First-principles data

Crystal; Symmetry; System; Functional; Cell volume per atom [Å³/atom]
Ge3Sn6C; R3m; at 6 GPa; HSE06; 25.1